First-principles data

amorphous phase of InGaZnO4 (3 K/ps quench), O atom (bonded to 2 In and 1 Ga; 3.98 Å from the defect) at an O vacancy (charge +2; the missing O was bonded to 2 Ga and 1 Zn; nearest metals Ga at 1.9 Å, Zn at 1.9 Å, Ga at 2.0 Å, Zn at 3.2 Å and Zn at 3.3 Å) by HSE06 on r2SCAN geometries (remark: such values missed their lab check; a learned potential made the glass) → ¹⁷O C_Q 4.79 MHz
non-crystalline In–Ga–Zn oxide with [In]:[Ga]:[Zn] = 1:1:2, O atom (of a hydroxyl; neighbours Zn at 2.09 Å (which has 4 O), In at 2.32 Å (5 O); H at 0.975 Å; 0.98 Å from the defect) at an O vacancy holding two H (charge +2; as one H on metal and a hydroxyl; the missing O was bonded to 3 In and 1 Zn; nearest metals Zn at 1.9 Å, In at 2.0 Å, In at 2.3 Å, In at 2.9 Å and Zn at 3.7 Å) by HSE06 on r2SCAN geometries (remark: such values missed their lab check; a learned potential made the glass) → ¹⁷O C_Q -5.62 MHz, asymmetry ηQ of the quadrupole coupling tensor 0.89
non-crystalline In–Ga–Zn oxide with [In]:[Ga]:[Zn] = 1:3:2, O atom (bonded to 1 In, 1 Ga and 1 Zn; 3.24 Å from the defect) at an O vacancy holding one H (charge +1; as H on metal; the missing O was bonded to 1 In and 2 Ga; nearest metals Ga at 1.8 Å, In at 2.1 Å, Ga at 2.8 Å, Ga at 3.2 Å and Ga at 3.2 Å) by LAK on r2SCAN geometries (remark: such values missed their lab check; a learned potential made the glass) → ¹⁷O C_Q 5.37 MHz
non-crystalline In–Ga–Zn oxide with [In]:[Ga]:[Zn] = 3:1:2, O atom (bonded to 3 In; 3.64 Å from the defect) at interstitial H (charge -1; as H on metal; nearest metals Zn at 1.6 Å, Zn at 1.7 Å, Ga at 3.1 Å, In at 3.3 Å and In at 3.3 Å) by HSE06 on r2SCAN geometries (remark: such values missed their lab check; a learned potential made the glass; usually not the lowest form at this charge) → ¹⁷O C_Q 5.56 MHz
non-crystalline In–Ga–Zn oxide with [In]:[Ga]:[Zn] = 2:1:1, O atom (bonded to 1 In, 1 Ga and 1 Zn at 1.84 to 2.05 Å), quenched structure 3, no defects by LAK on r2SCAN geometries (remark: such values missed their lab check; a learned potential made the glass) → ¹⁷O C_Q 4.15 MHz